monoclinic Ba₆CuIn₂N (No. 12) | DFT-r2SCAN | site moments (In): 0.27 μB
orthorhombic KAgUS₃ (No. 63) | r2SCAN+rVV10 | site moments (U): 1.94 μB
PuO2(SeO3) (P21/m) | r2SCAN+rVV10 | site moments (Pu): 1.63 μB
trigonal NaSrNpCl₆ (No. 163) | r2SCAN+U | site moments (Np): 3.70 μB